Calculations on a neutral O vacancy (site 1 of 3) in La6NO5 in C2/m (36-atom cell, from the pure elements) with SevenNet-l3i5 (machine-learned potential) yield a formation enthalpy of 5.8 eV.

With PBEsol, we obtain for a neutral vacant Ag site (VAg) (next to 5 Ag and 7 Cu) in Ag3Cu4 in P1 (35-atom supercell, Cu-rich conditions) a formation enthalpy of 1.3 eV.

With PET-MAD-S 1.6 (machine-learned potential), we obtain for a neutral vacant Ga site (VGa) (next to 1 As and 3 Sb) in Ga4AlAs2Sb3 in Cm (30 atoms per supercell, pure elements as reference) a formation enthalpy of 2.6 eV.

Calculations on neutral antisite In on the Al sublattice (InAl) (site 2 of 5) in InAl7PAs7 in Cm (32 atoms per supercell, pure elements as reference) with LDA (remark: doubtful: it includes the strain energy of another functional's geometry) yield a formation enthalpy of 0.6 eV.